PBEsol predicts that Zr<sub>8</sub>Cu<sub>2</sub>AsP (P4/m, tetragonal) has a volume of 19 Å3/atom.
r2SCAN predicts that KLaNbTiO6 (F-43m) has a mass density of 5.526 g cm⁻³, a mean distance to the closest neighbouring atom of 2.139 angstrom, a lattice parameter along the a axis of 7.930 angstrom and an average of the 6 shortest interatomic distances from the Nb site of 1.995 angstrom.
r2SCAN predicts that Pd2NiSi4 (C2/m) (+1.6% uniaxial strain along [100]) has a maximum distance from Si to its first-shell neighbors of 2.529 angstrom and an average strain perpendicular to the loading direction of -0.613 %.
r2SCAN predicts that B2 ErZn (Pm-3m, cubic) (on the lattice of YZn) has a magnetic moment of 1.4 μB/atom.
MACE-MPA-0 (machine-learned potential) predicts that Ta<sub>2</sub>MoPt (P4/mmm, tetragonal) (remark: without LO-TO splitting) has an ω<sub>max</sub>(Γ) of 180 cm⁻¹.
r2SCAN gives InAl7As7P (Cm) (+1.5% biaxial strain in the (100) plane) a theoretical band-gap energy of 1.7 eV.
LDA predicts that Ta<sub>4</sub>Au (I4/m, tetragonal) has a DOS within ~0.2 eV of E<sub>F</sub> of 0.862 states/eV per atom.
LDA predicts that RuS<sub>2</sub> (P-3m1, trigonal) (remark: doubtful: it includes the strain energy of another functional's geometry) has a ΔH<sub>f</sub> of -0.4 eV per atom. As measured, RuS2 (Pa-3) has a formation enthalpy of -206 kJ/mol (298 K).
optB88-vdW gives SrCuZnGe<sub>2</sub> (I-4m2, tetragonal) a DOS within ~0.2 eV of E<sub>F</sub> of 0.243 states/eV per atom.
r2SCAN+D3(BJ) predicts that C4H5N3Se5 (P-1) has an isotropic shear modulus μ (Hill approximation) of 4.03 GPa, a VRH Young's modulus of 10.28 GPa and a polycrystalline Poisson's ratio ν (Hill average) of 0.276.
rev-vdW-DF2 gives Mo2TiSe6 (C2/m) a DOS within ~0.2 eV of E<sub>F</sub> of 0.297 states/eV per atom.
HSE06 predicts that Pb<sub>4</sub>SnSe<sub>2</sub>Te<sub>3</sub> (Imm2, orthorhombic) (+4.5% biaxial strain in the (010) plane, other dimensions held) has a mean distance to the closest neighbouring atom of 3.066 angstrom, a shortest Sn–X distance (X in the first shell) of 3.083 angstrom and a maximum distance from Sn to its first-shell neighbors of 3.388 angstrom.
PET-OMat-S (machine-learned potential) gives Cd<sub>5</sub>Ir<sub>6</sub>Al (Immm, orthorhombic) an isotropic shear modulus μ (Hill approximation) of 56.99 GPa, a VRH Young's modulus of 152.8 GPa, a polycrystalline Poisson's ratio ν (Hill average) of 0.341, an aggregate compressional wave velocity V<sub>P</sub> of 4.031 km/s, a polycrystalline shear wave velocity of 1.981 km/s and a Debye temperature from elastic constants of 259.6 K.
PBEsol predicts that CrPt2Sn (Fm-3m) (remark: not the ground state) has a lowest zone-center optical phonon frequency (negative if imaginary) of 62.83 cm⁻¹.
LDA gives KBaI<sub>2</sub>Br (P4/mmm, tetragonal) (at 1.5 GPa) (remark: doubtful: it includes the strain energy of another functional's geometry) an enthalpy with the Pmmm phase taken as zero of 60.68 meV per atom.
r2SCAN gives NiPbH6 (R-3m) a theoretical lowest direct bandgap of 2.702 eV.
PET-OMAD-S (machine-learned potential) predicts that MoRh<sub>8</sub> (I4/mmm, tetragonal) has a B<sub>0</sub> of 277 GPa.
r2SCAN gives ZrCuSn (Pnma, orthorhombic) a volume of 19 Å3/atom.
r2SCAN+rVV10 predicts that Sr<sub>3</sub>Fe<sub>2</sub>O<sub>4</sub>I<sub>2</sub> (I4/mmm, tetragonal) has a ΔH<sub>f</sub> of -2.2 eV per atom.
rSCAN gives γ-ZrH (P4<sub>2</sub>/mmc, tetragonal) (+0.8% biaxial strain in the (001) plane) a strain energy per atom of 0.789 meV per atom and an avg. in-plane stress (+ = tension) of 1.406 GPa.
Stillinger-Weber (force field) gives HgZn<sub>3</sub>S<sub>3</sub>Se (P3m1, trigonal) an isotropic shear modulus μ (Hill approximation) of 25.23 GPa, a VRH Young's modulus of 68.36 GPa, an elastic stiffness c11 of 108.7 GPa, an elastic stiffness c12 of 59.76 GPa, an elastic stiffness c13 of 61.17 GPa and an elastic stiffness c33 of 126.0 GPa.
MACE-MPA-0 (machine-learned potential) predicts that Ta2AgCo3Ni2 (Cmmm) has a volume of 13 Å3/atom.
PBEsol predicts that Ca<sub>2</sub>CdH<sub>6</sub> (I4/mmm, tetragonal) has a volume of 11 Å3/atom.
mBEEF gives UCdO<sub>4</sub> (R-3m, rhombohedral) (+1.5% biaxial strain in the (0001) plane) (remark: doubtful) an electron effective mass m* of 3.70 m0.